DFT results

Compound & System & Functional & Remark & Mean QTAIM charge of the cations in cation plane 1 from the surface (top and bottom averaged) [e] & Mean QTAIM charge of the cations in cation plane 2 from the surface (top and bottom averaged) [e] & Mean QTAIM charge of the cations in cation plane 3 from the surface (top and bottom averaged) [e] \\
\hline
free-standing HfO2 slab (parent phase: tetragonal P42/nmc, orientation: (110), cation layers: 6) & hkl for a 3.6 × 3.6 × 5.2 Å cell, 2 O_ads (peroxo) per 26 Å² cell per side & r2SCAN+rVV10 & not checked against measurements & 2.67 & 2.67 & 2.67 \\